With PBEsol, we obtain for AuCu₂Se₄V in P4̄2m a minimum optical phonon frequency ω_min at the Γ point (imaginary modes negative) of 48.73 cm-1.